Q: What does LDA give for B19 WIr (Pmma)?
A: The DOS within ~0.2 eV of E_F is 0.619 states/eV per atom and the average Fermi velocity is 5.853 10⁵ m/s.

Q: What does GAM give for AlVO4 (Cmcm)?
A: The incompressibility is 114 GPa.

Task: estimate the PBEsol result for orthorhombic Co₂Si (110) (5.8 Å film).
Answer: magnetic moment per atom 0.54 μ_B/atom

Q: What does PBEsol give for V₂MoRu₃ (110) (#123) (8.2 Å film)?
A: The surface energy γ is 2.86 J m-2.

Task: estimate the r²SCAN result for the (11-20) surface of CoPdNi2 (R3m) (3.8 Å film).
Answer: DOS within ~0.2 eV of E_F 0.892 states/eV per atom, spin polarization near the Fermi level -60.74 % and max. atomic spin moment m_s 2.206 μB

Task: estimate the r²SCAN result for a V_Sb[0] center (4-fold site) in Ca₂Rh₄InSb₃ (#115) (30-atom cell).
Answer: average outward breathing displacement of the defect's nearest neighbours 0.048 Å and maximum host-atom displacement Δr_max 0.222 Å

Task: estimate the LDA result for the (10-11) surface of Pt3Pd2Zn4 (P-3m1) (10.1 Å film).
Answer: DOS within ~0.2 eV of E_F 0.360 states/eV per atom

Task: estimate the r2SCAN+rVV10+SOC result for a Hf_Ca center (site 2 of 3) in Ca₅AuSi₂ (#69) (1 in 20) (remark: doubtful: it includes the strain energy of another functional's geometry).
Answer: substitution energy 0.81 eV